a-Si3N4 surface bearing 4.3 NH2 groups and 4.3 NH groups per nm², MoCl5 adsorbed on a full inhibitor layer of pivalic acid (bound by tBuCOOH + NH2* → C5H9O2* + NH3; 3.4 per nm²), in-plane cell area 1.16 nm² by transition-state theory on r2SCAN+rVV10 (remark: not checked against measurements; one patch of a glass that a learned potential made; the slab has a lower form; with estimated vibrations) -> log10 of the molecular desorption rate constant in s⁻¹ at 250 °C 12.8
a-Al2O3 slab with 7.2 surface OH per nm², MoO2Cl2 adsorbed on a full inhibitor layer of butylphosphonic acid (bound by BuPO3H2 + OH* → PC4H10O3* + H2O; 5.4 per nm²), in-plane cell area 1.11 nm² by transition-state theory on optB88-vdW//r2SCAN+rVV10 (remark: not checked against measurements; one patch of a glass that a learned potential made; the reference layer relaxed to a lower form; the slab has a lower form; with estimated vibrations) -> log10 of the molecular desorption rate constant in s⁻¹ at 250 °C 12.4